DFT results

At the ωB97M-V//r2SCAN+rVV10 level, aniline adsorbed on α-quartz SiO2(0001) with 9.7 geminal silanols per nm² (coverage 0.70 per nm², intact) (remark: the same calculation in r2SCAN+rVV10 missed its lab check) shows an adsorption energy (negative if bound) of -0.64 eV.